Calculated properties

Calculations on copper aluminate spinel (-1% uniaxial strain along [001]) with r2SCAN (remark: doubtful: the cells may differ in a second way, such as a distortion that only some of them made, so their differences needn't come from the stated change) yield a density of 4.541 g/cm³, a shortest distance from Al to its first shell of neighbours of 1.907 Å, a longest distance from Al to its first shell of neighbours of 1.931 Å and a mean transverse strain of 0.997 %. Experimentally, unstrained CuAl2O4 (Fd-3m) has a density of 4.532 g/cm³ (293 K).